Hf$_2$N$_2$O (#12)
functional: r²SCAN
formation enthalpy: -2.51 eV/atom

Ba3Zn4Ge2 (C2/m)
functional: HSE06
remark: doubtful: it includes the strain energy of another functional's geometry
formation enthalpy: -0.40 eV/atom

wolframite-type gallium orthoniobate
functional: r2SCAN+D3(BJ)-ATM
formation enthalpy: -2.59 eV/atom

BaNi2Si (R-3m)
functional: r2SCAN+rVV10
formation enthalpy: -0.44 eV/atom

V$_3$Ta$_3$N$_{10}$ (#38)
functional: MACE-MPA-0 (machine-learned potential)
formation enthalpy: -0.80 eV/atom

Ga$_6$Ir$_2$CeLa (#38)
functional: HSE06
remark: doubtful: it includes the strain energy of another functional's geometry
formation enthalpy: -0.73 eV/atom

BiIn$_2$SbO$_8$ (#71)
functional: r²SCAN
formation enthalpy: -1.54 eV/atom

Li2RuBr6 (P-31m)
functional: HSE06+D3(BJ)
remark: doubtful: it includes the strain energy of another functional's geometry
formation enthalpy: -1.16 eV/atom

TaZr$_2$Se$_6$ (#148)
functional: r2SCAN+D3(BJ)
formation enthalpy: -1.33 eV/atom

SnCoTi$_4$ (#124)
functional: PET-OMat-S (machine-learned potential)
formation enthalpy: -0.18 eV/atom

VAg$_2$BaSe$_3$S (#1)
functional: PBEsol
formation enthalpy: -0.76 eV/atom

Mo2Co3NiSi6 (Pm)
functional: SCAN+rVV10
remark: doubtful: it includes the strain energy of another functional's geometry
formation enthalpy: -0.33 eV/atom

In$_3$La$_{12}$Mg (#123)
functional: r²SCAN
formation enthalpy: -0.30 eV/atom

Ti$_2$Hf$_7$Ni$_9$ (#8)
functional: WC
remark: doubtful: it includes the strain energy of another functional's geometry
formation enthalpy: -0.39 eV/atom

TaCo (Cmcm)
functional: r2SCAN+rVV10
formation enthalpy: -0.08 eV/atom

Sc3HfZr2Ru3Ir3 (Imm2)
functional: MS-B86bl
formation enthalpy: -0.86 eV/atom